We ran r2SCAN+rVV10 with HSE06 band edges on a substitutional silver impurity at the germanium site in ordered GeSe0.75S0.25 (space group P-1) (ordered alloy, host site 2i (neighbors: 1 × S, 2 × Se, ⟨d⟩ = 2.53 Å)) (remark: a further charge may be stable; this method missed its lab check) and found that its highest stable defect charge state is 0.00 e.

When Si on In's site in InAl3P4 (space group P-43m) (an ordered alloy) is calculated with r2SCAN with HSE06 band edges (remark: this method missed its lab check), the highest stable defect charge state is 1 e and the q_min (lowest stable charge state) is 0.00 e.

We ran r2SCAN with HSE06 band edges on a substitutional cerium impurity at the zinc site in ordered ZnSe0.25S0.75 (space group P-43m) (ordered alloy) (remark: a charge may not be stable; not checked against measurements) and found that its highest stable defect charge state is 2 e.

When a substitutional gadolinium impurity at the cadmium site in hawleyite (CdS) is calculated with r2SCAN with HSE06 band edges (remark: a further charge may be stable; this method missed its lab check), the highest stable defect charge state is 1 e and the q_min (lowest stable charge state) is 0.00 e.

We ran HSE06 on an interstitial palladium atom in Al2MgO4 spinel (space group Fd-3m) (remark: a further charge may be stable; a lower state may be missing; the guest may have taken a host atom's site; this method missed its lab check) and found that its highest stable defect charge state is 4 e.

When a substitutional ruthenium impurity at the scandium site in cubic Sc2O3 (lattice site of multiplicity 8 and Wyckoff letter a, bonded to 6 O, bond lengths averaging 2.12 Å) is calculated with r2SCAN with HSE06 band edges (remark: a charge may not be stable; the carriers may be the host's own; a further charge may be stable), the highest stable defect charge state is 4 e.

When a substitutional cadmium impurity at the zirconium site in ZrPbO3 (space group Pbam) is calculated with DD-RSH-CAM (remark: a further charge may be stable), the highest stable defect charge state is 0.00 e and the q_min (lowest stable charge state) is -2 e.

When a substitutional selenium impurity at the oxygen site in ferroelectric TaLiO3 (space group R3c) is calculated with HSE06 (remark: a further charge may be stable), the highest stable defect charge state is 4 e and the q_min (lowest stable charge state) is 0.00 e.

When Cu on Al's site in Ga3AlP4 (space group P-43m) (an ordered alloy) is calculated with r2SCAN with HSE06 band edges (remark: a charge may not be stable; this method missed its lab check), the highest stable defect charge state is 1 e.

We ran r2SCAN with HSE06 band edges on a substitutional magnesium impurity at the indium site in ordered In0.5Al0.5P (space group P-4m2) (remark: this method missed its lab check) and found that its highest stable defect charge state is 0.00 e and its q_min (lowest stable charge state) is -1 e.

We ran HSE06 on a substitutional silicon impurity at the zinc site in ordered Mg0.25Zn0.75Se (space group P-43m) (ordered alloy) (remark: a further charge may be stable) and found that its highest stable defect charge state is 2 e and its q_min (lowest stable charge state) is 0.00 e.

We ran r2SCAN with HSE06 band edges on a substitutional manganese impurity at the cerium site in ceria (CeO2) (remark: a further charge may be stable; this method missed its lab check) and found that its highest stable defect charge state is 3 e and its q_min (lowest stable charge state) is -1 e.

We ran HSE06 on a substitutional iridium impurity at the titanium site in cubic perovskite TiSrO3 and found that its highest stable defect charge state is 3 e and its q_min (lowest stable charge state) is -1 e.

When Ba on Hf's site in HfZrO4 (space group P-1) (an ordered alloy) is calculated with r2SCAN with HSE06 band edges (remark: a further charge may be stable), the highest stable defect charge state is 0.00 e and the q_min (lowest stable charge state) is -2 e.

We ran r2SCAN with HSE06 band edges on an interstitial ruthenium atom in rhombohedral AlLaO3 (space group R-3c) (remark: a lower state may be missing; a further charge may be stable; a charge may not be stable; the carriers may be the host's own) and found that its highest stable defect charge state is 6 e.

When a substitutional gadolinium impurity at the tungsten site in WO3 (space group P21/c) is calculated with r2SCAN with HSE06 band edges (remark: a further charge may be stable), the highest stable defect charge state is -1 e and the q_min (lowest stable charge state) is -3 e.